{"compound": "cubic gallium(III) arsenide", "space_group": "F4̄3m", "system": "substitutional P on the As site at the Ga-core 90° Shockley partial, Burgers vector 1/6⟨112⟩, line along ⟨110⟩, glide plane (111), core structure: glide set, with the double-period reconstruction, one defect per 16.0 Å of line", "method": "HSE06 on r2SCAN geometries", "remark": "the same calculation in r2SCAN missed its lab check in Si", "defect–dislocation interaction energy, attraction counted as positive, Fermi energy 0.45 eV above the valence band edge [eV]": 0.13, "defect–dislocation interaction energy, attraction counted as positive, Fermi energy 1.19 eV above the valence band edge [eV]": 0.10}
{"compound": "hydroxylated m-HfO₂(1̄11) with 2.3 terminal and 2.3 bridging OH groups per nm²", "system": "band of the Hf-O stretch of OH bonded to two Hf (mixed with the bend of OH bonded to two Hf; the higher in wavenumber of 2 such; one mode per cell) at the reacting site before the step O-H* + O-HfCl3* → (O)2HfCl2* + HCl (earlier: HfCl4 binds at O-H and loses Cl as HCl), cell area 1.3 nm²", "method": "rev-vdW-DF2", "average bond length for the stretching mode [Å]": 2.059}
{"compound": "the reaction AlH(Cp)* → AlH* + (Cp)* on Al-terminated NiAl(100)", "method": "harmonic transition-state theory on rev-vdW-DF2", "remark": "this method missed its lab check on barriers; the barrier may be far too high, as the path may not begin at the reactant's lowest pose; no saddle, as the path falls straight to the products", "common logarithm of the rate constant of the back reaction in s⁻¹ per site, at 300 °C and unit coverages": 2.3}
{"compound": "Re6 cluster on Co(0001)", "system": "lowest-energy geometry found, no chemical reaction with the support", "method": "RPBE", "remark": "the same calculation in r2SCAN+rVV10 missed its lab check; a larger cell may hold a lower, longer shape", "binding energy per atom relative to isolated adatoms (positive = bound) [eV]": 1.61, "dissociation energy for loss of one atom as an isolated adatom [eV]": 2.25, "formation energy per atom with respect to bulk metal [eV]": 1.60, "cohesive energy per atom of the adsorbed cluster, including its bonding to the surface, vs. free atoms (positive = bound) [eV]": 5.44, "E_frag (4 + 2 atoms, fragments adsorbed) [eV]": 2.36, "E_frag (3 + 3 atoms, fragments adsorbed) [eV]": 2.39}